Calculated properties

## substitutional N at the O site in amorphous InGaZnO₄ quenched at 270 K/ps, at an O position whose bonds measured 1.87 and 1.98 Å to Zn and 2.08 and 2.22 Å to In before the defect was created
r2SCAN results
remark: a learned potential made the glass; not checked against measurements, and a related check on crystals missed; one site in one model
O vacancy filling energy relative to ½N₂ (q = 0 empty, q = -1 filled, EF at the CBM, negative if exothermic): 0.40 eV
O vacancy filling energy relative to ½N₂ (q = +2 empty, q = -1 filled, EF at the CBM, negative if exothermic): 0.23 eV